bare (110)-oriented W, band of the C-C stretch of CH3 bonded to C (mixed with the C-C stretch of C bonded to three C and Ru; the lower in wavenumber of 2 such; one mode per cell) at the reacting site after the step Ru(dmbd)(CO)3 → Ru(dmbd)(CO)2* + CO* (dmbd = 2,3-dimethylbutadiene), cell covering 1.1 square nanometres by PBEsol (remark: such values missed their lab check in r2SCAN+rVV10; the product may have lower forms) -> harmonic frequency 723 cm^-1
layer of atomic N on the Si-terminated hexagonal MoSi2(10-11) surface, N at a coverage of 5.6 × 10¹⁸ atoms m⁻² by rev-vdW-DF2 (remark: this method missed its lab check on pure metals; the layer reconstructs the surface, and other reconstructions may be lower; metastable, as a structure with another adatom moved lies lower) -> mean E_ads per N from NH3(g) with release of 3/2 H2(g), negative for exothermic adsorption 0.06 eV
gaseous C2F6, name: hexafluoroethane by binary-encounter-Bethe (BEB) theory on G0W0 levels//ωB97X-D3(BJ) (remark: not checked against measurements) -> Maxwell-averaged electron ionisation rate coefficient ⟨σv⟩ at T_e = 2 eV 1.2e-17 m³/s, Maxwell-averaged electron ionisation rate coefficient ⟨σv⟩ at T_e = 3 eV 2.5e-16 m³/s, Maxwell-averaged electron ionisation rate coefficient ⟨σv⟩ at T_e = 5 eV 3.5e-15 m³/s, Maxwell-averaged electron ionisation rate coefficient ⟨σv⟩ at T_e = 10 eV 3.3e-14 m³/s
gas-phase reaction MoH2Cp2 + SiH(OSiH3)3 → MoH(Si(OSiH3)3)Cp2 + H2, second reactant: a molecular model of a hydride; surface modeled: silica by PW6B95-D3(BJ)//ωB97X-D3(BJ) (remark: not checked against measurements) -> enthalpy of reaction at 298 K -58.9 kJ/mol
added B atom in a-Ta75Si25, optimized from starting points in the largest free-volume pockets, avg. over sites by r2SCAN (remark: not checked against measurements; a learned potential made the glass) -> solution energy referenced to bulk B -0.70 eV
diffusion of the interstitial B along the (211) twin boundary in C11b WSi2 by r2SCAN (remark: not checked against measurements; some host atoms leave their sites in the lowest form) -> segregation energy relative to the same defect in bulk WSi2 (negative = favourable) -1.71 eV
Ge(100)(2×1) with two Br atoms per dimer (one on each Ge), etch step (*Ge)2(*GeBr)GeBr + HF(g) → (*Ge)2GeBrF + *GeHBr (HF breaking the Ge-Ge dimer bond), computational cell spanning 1.28 nm² in the surface plane by HSE06-D3(BJ)//r²SCAN+rVV10 (remark: r2SCAN+rVV10 missed its lab check on barriers) -> energy barrier from the adsorbed reactants to the transition state 1.91 eV, E(TS) − E(separated reactants) 1.73 eV, reverse barrier height 1.09 eV, overall E_a (max. rise from any state to a later state) 1.91 eV
tetragonal RuO2 (space group P42/mnm), rutile-type, [110] uniaxial tension, all other stress components relaxed by r2SCAN (remark: not checked against measurements; run without spin, though a magnetic state lies lower at the highest stress; in r2SCAN an instability sets in before the peak; the crystal gives way abruptly) -> engineering tensile strain at peak stress 9.4 %
tetragonal Pt2Si (space group I4/mmm), pure shear stress on the (011) plane in the [11-1] direction by r2SCAN -> minimum phonon frequency over q-points commensurate with a small supercell at a shear strain of 5.2% (excluding acoustic modes at Γ, imaginary given as negative) 2.30 THz
zincblende SiGe, substitutional phosphorus on the germanium site next to substitutional antimony on the silicon site, an ordered alloy, charge 0, C3v symmetry, local vibrational mode: the only one, 2-fold degenerate by RPBE at r²SCAN's lattice -> vibrational wavenumber in the harmonic approximation using a cell with 64 sites and a single k point 461 cm^-1
rocksalt PbSe (space group Fm-3m), titanium interstitial by r²SCAN+rVV10 (remark: the spin is unsure; a lower state may be missing) -> N_unpaired (q = +4) 0.0, N_unpaired (q = +3) 1, N_unpaired (q = +2) 2, on-site magnetic moment of Ti in the +3 charge state, integrated over the PAW sphere 0.87 Bohr magnetons, on-site magnetic moment of Ti in the +2 charge state, integrated over the PAW sphere 1.11 Bohr magnetons
4H-SiC, substitutional beryllium on the silicon site next to an oxygen interstitial, 4H polytype, charge 0, on the Si site with 4 C at 1.89 to 1.90 Å, atom: Be with 1 O at 1.50 Å and 2 C at 1.71 Å, part of the defect by r²SCAN ΔSCF (remark: such values missed their lab check, which had only other elements) -> Be 1s core-level shift with respect to Be_Si in the -2 charge state 1.64 eV